Within HSE06 on r2SCAN geometries, a Ga atom (neighbours O at 1.84, 1.91 and 1.96 Å; H at 1.56 Å; nearest metal Zn at 3.02 Å; 1.56 Å from the defect) at interstitial H (charge -1; as H on metal; nearest metals Ga at 1.6 Å, Zn at 2.5 Å, Zn at 2.8 Å, Ga at 3.1 Å and Ga at 3.2 Å) in amorphous InGaZnO4 cooled from the melt at 270 K/ps (remark: such values missed their lab check; a learned potential made the glass; usually not the lowest form at this charge) is found to have a quadrupole coupling C_Q of ⁷¹Ga of -30.1 MHz and a field-gradient asymmetry η of 0.18.